Q: What does r²SCAN+rVV10 give for VMo2(001) surface (C2/m) (8.7 Å film)?
A: The surface formation energy is 3.28 J/m^2.

Task: estimate the HSEsol result for TaNiGe(001) surface (Pnma) (10.7 Å film) (remark: doubtful: it includes the strain energy of another functional's geometry).
Answer: surface formation energy 3.02 J/m^2